Computed values

Compound & Space group & Method & Result \\
\hline
Al4NiLa & Cmcm & r2SCAN meta-GGA & ρλ along the worst axis 30.9 ×10⁻¹⁶ Ω m² \\
InTiHf3 & Cmcm & r2SCAN meta-GGA & ρλ along the worst axis 35.9 ×10⁻¹⁶ Ω m² \\
CoDyGe & Pnma & r2SCAN meta-GGA & ρλ along the worst axis 51.4 ×10⁻¹⁶ Ω m² \\
Hf4C2As & Cmcm & r2SCAN meta-GGA & ρλ along the worst axis 49.5 ×10⁻¹⁶ Ω m² \\
AuHf2 & I4/mmm & r2SCAN meta-GGA & ρλ along the worst axis 31.6 ×10⁻¹⁶ Ω m² \\
Cu2Zr2GeSiP2 & P-4m2 & r2SCAN meta-GGA & ρλ along the worst axis 65.4 ×10⁻¹⁶ Ω m² \\
NiCoScSi2 & I-4m2 & r2SCAN meta-GGA & ρλ along the worst axis 14.5 ×10⁻¹⁶ Ω m²; spin polarisation of the current 27 % \\
SrAl5 & P6/mmm & r2SCAN meta-GGA & ρλ along the worst axis 14.0 ×10⁻¹⁶ Ω m² \\
GaCrV6 & Amm2 & r2SCAN meta-GGA & ρλ along the worst axis 18.9 ×10⁻¹⁶ Ω m² \\
Ir5Mo & Cmmm & r2SCAN meta-GGA & ρλ along the worst axis 11.8 ×10⁻¹⁶ Ω m² \\
SnPdHf & P63mc & r2SCAN meta-GGA & ρλ along the worst axis 81.3 ×10⁻¹⁶ Ω m² \\
La6ZnSn2 & P-62m & r2SCAN meta-GGA & ρλ along the worst axis 43.1 ×10⁻¹⁶ Ω m²; spin polarisation of the current 23 % \\
Ag4Ca2F9 & C2/c & r2SCAN meta-GGA & ρλ along the worst axis 327 ×10⁻¹⁶ Ω m²; spin polarisation of the current -100 % \\
Ni12FeMn3 & P4/mmm & r2SCAN meta-GGA & ρλ along the worst axis 12.9 ×10⁻¹⁶ Ω m²; spin polarisation of the current 59 % \\
Y6ZnTe5 & C2/m & r²SCAN+rVV10 & ρλ along the worst axis 30.7 ×10⁻¹⁶ Ω m² \\
Ru2Sc2Y & P4/mbm & r2SCAN meta-GGA & ρλ along the worst axis 22.9 ×10⁻¹⁶ Ω m² \\
CuIrRh14 & Amm2 & r2SCAN meta-GGA & ρλ along the worst axis 8.97 ×10⁻¹⁶ Ω m² \\
InNi9Ti2 & P4/mmm & r2SCAN meta-GGA & ρλ along the worst axis 30.3 ×10⁻¹⁶ Ω m²; spin polarisation of the current -7 % \\
Zn8ZrSc2 & Immm & r2SCAN meta-GGA & ρλ along the worst axis 22.6 ×10⁻¹⁶ Ω m² \\
CuRh2Mg & C2/m & r2SCAN meta-GGA & ρλ along the worst axis 18.0 ×10⁻¹⁶ Ω m² \\
Er5S7 & C2/m & r2SCAN meta-GGA & ρλ along the worst axis 293 ×10⁻¹⁶ Ω m² \\
MgSc2SiC & P4/mmm & r2SCAN meta-GGA & ρλ along the worst axis 77.3 ×10⁻¹⁶ Ω m² \\
Ni2CaGeP & I4mm & r2SCAN meta-GGA & ρλ along the worst axis 11.4 ×10⁻¹⁶ Ω m² \\
Cu3Te4 & C2/m & r2SCAN meta-GGA & ρλ along the worst axis 13.5 ×10⁻¹⁶ Ω m² \\
Zn2NiNb & P4/mmm & r2SCAN meta-GGA & ρλ along the worst axis 12.3 ×10⁻¹⁶ Ω m²; spin polarisation of the current 12 % \\
BaCa2Au9 & R-3m & r2SCAN meta-GGA & ρλ along the worst axis 23.1 ×10⁻¹⁶ Ω m² \\
CoMoP & P21/m & r2SCAN meta-GGA & ρλ along the worst axis 74.9 ×10⁻¹⁶ Ω m²; spin polarisation of the current 30 % \\
Pt2MgSc3 & Pmc21 & r2SCAN meta-GGA & ρλ along the worst axis 28.7 ×10⁻¹⁶ Ω m² \\
InCr4GeC2 & P-6m2 & r2SCAN meta-GGA & ρλ along the worst axis 76.0 ×10⁻¹⁶ Ω m²; spin polarisation of the current -2 % \\
ThLaN2 & R-3m & r2SCAN meta-GGA & ρλ along the worst axis 15.7 ×10⁻¹⁶ Ω m² \\
ZnCu2 & Cmcm & r2SCAN meta-GGA & ρλ along the worst axis 9.07 ×10⁻¹⁶ Ω m² \\
Zr5Ge3O & P63/mcm & r2SCAN meta-GGA & ρλ along the worst axis 31.1 ×10⁻¹⁶ Ω m² \\